Simulation summary

Task: estimate the rev-vdW-DF2 result for the reaction W((CH3)3CN)2(N(CH3)2)2(g) + 24 N2O(g) → W(s) + 12 CO2(g) + 15 H2(g) + 26 N2(g) (remark: this method missed its lab check, putting depositions too far uphill).
Answer: ΔE$_{rxn}$ (electronic) -47.78 eV, ΔG$_{rxn}$ (200 °C, each gas at 1 bar) -69.93 eV, ΔG$_{rxn}$ (300 °C, each gas at 1 bar) -73.69 eV and ΔG$_{rxn}$ (400 °C, each gas at 1 bar) -77.54 eV